Computed values

Crystal	Space group	Case	Method	Remark	Result
GaS	P-6m2	-	r2SCAN+rVV10	-	rms displacement along one axis at 298 K (Ga) 0.104 Å; rms displacement along one axis at 298 K (S) 0.102 Å
gamma-InSe	No. 160	holes	HSE06 + spin-orbit coupling	-	Seebeck coefficient at 300 K (doping 1e+18 per cm³) 420 μV/K; Seebeck coefficient at 300 K (doping 1e+19 per cm³) 228 μV/K; Seebeck coefficient at 300 K (doping 1e+20 per cm³) 78 μV/K; Seebeck coefficient at 300 K (doping 1e+21 per cm³) 19 μV/K
BaTi4O9	No. 59	holes	r2SCAN + spin-orbit coupling	The holes are so heavy that they may hop rather than move in bands, which the calculation assumes	highest power factor over relaxation time (300 K) 14 ×10¹⁰ W/(m K² s); highest power factor over relaxation time (600 K) 21 ×10¹⁰ W/(m K² s); highest power factor over relaxation time (900 K) 23 ×10¹⁰ W/(m K² s)
LaMoN3	No. 15	holes	HSE06 + spin-orbit coupling	-	Seebeck coefficient at 900 K (doping 1e+18 per cm³) 833 μV/K; Seebeck coefficient at 900 K (doping 1e+19 per cm³) 634 μV/K; Seebeck coefficient at 900 K (doping 1e+20 per cm³) 436 μV/K; Seebeck coefficient at 900 K (doping 1e+21 per cm³) 240 μV/K